DFT results

| compound | space group | case | functional | remark | result |
|---|---|---|---|---|---|
| B1 TaC | - | - | DFT (PBEsol) | - | electronic density of states near the Fermi level (within about 0.2 eV) 0.305 states/eV per atom; Fermi velocity averaged over the Fermi surface 9.788 10⁵ m/s |
| orthorhombic Zr4CN3 | No. 47 | - | DFT (LDA) | - | electronic density of states near the Fermi level (within about 0.2 eV) 0.314 states/eV per atom |
| rhombohedral titanium niobium tantalum carbide (Ti2NbTa2C5) | No. 160 | -1.5% equibiaxial strain in (0001) | DFT (LDA) | - | electronic density of states near the Fermi level (within about 0.2 eV) 0.300 states/eV per atom |
| hexagonal Ni2In | - | - | DFT (PBEsol) | doubtful | electronic density of states near the Fermi level (within about 0.2 eV) 0.657 states/eV per atom |
| hexagonal platinum antimonide (Pt2Sb3) | No. 194 | - | DFT (r2SCAN) | doubtful | electronic density of states near the Fermi level (within about 0.2 eV) 0.554 states/eV per atom |
| rhombohedral Th-Pb compound ThPb | No. 166 | - | BLYP | doubtful | electronic density of states near the Fermi level (within about 0.2 eV) 0.943 states/eV per atom |
| orthorhombic WMoIrCoCu4 | No. 38 | -0.5% equibiaxial strain in (001) | DFT (PBEsol) | - | electronic density of states near the Fermi level (within about 0.2 eV) 0.968 states/eV per atom; strain energy 0.657 meV/atom; mean in-plane stress σ∥ (positive = tensile) -1.556 GPa |
| Fe3Co3Si2 | R3m | -4.5% biaxial strain in the (0001) plane | DFT (r2SCAN) | doubtful | electronic density of states near the Fermi level (within about 0.2 eV) 0.176 states/eV per atom; spin polarisation in the vicinity of the Fermi level 85.65 % |
| rhombohedral lanthanum silver oxide (LaAgO3) | No. 167 | initial space group R3c | DFT (r2SCAN) | doubtful | electronic density of states near the Fermi level (within about 0.2 eV) 0.179 states/eV per atom |
| monoclinic platinum palladium nickel silicide (PtPdNi2Si4) | No. 6 | -2.4% equibiaxial strain in (010) | RPBE | - | electronic density of states near the Fermi level (within about 0.2 eV) 0.332 states/eV per atom; strain energy 7.631 meV/atom; mean in-plane stress σ∥ (positive = tensile) -3.359 GPa |
| hexagonal Li6CS | No. 187 | - | DFT (PBE) | - | electronic density of states near the Fermi level (within about 0.2 eV) 0.101 states/eV per atom |
| ReSSe | - | free-standing 2D crystal | DFT (LDA) | - | electronic density of states near the Fermi level (within about 0.2 eV) 0.538 states/eV per atom |
| Ta3VC4 | C2/m | on the lattice of Ta3NbC4 | LAK | - | electronic density of states near the Fermi level (within about 0.2 eV) 0.301 states/eV per atom; spin polarisation in the vicinity of the Fermi level 5.53 %; max. atomic spin moment ms 1.239 μ_B |
| orthorhombic Ag-In-Sn compound Ag6InSn | No. 25 | +0.5% equibiaxial strain in (100) | DFT (r2SCAN) | - | electronic density of states near the Fermi level (within about 0.2 eV) 0.289 states/eV per atom |
| trigonal CoNiPI | No. 156 | - | rev-vdW-DF2 | - | electronic density of states near the Fermi level (within about 0.2 eV) 0.743 states/eV per atom; Fermi velocity averaged over the Fermi surface 2.959 10⁵ m/s |
| orthorhombic titanium nickel germanide (TiNiGe2) | No. 31 | -2.25% equibiaxial strain in (001) | DFT (r2SCAN) | - | electronic density of states near the Fermi level (within about 0.2 eV) 0.422 states/eV per atom; strain energy 11.80 meV/atom; mean in-plane stress σ∥ (positive = tensile) -5.563 GPa |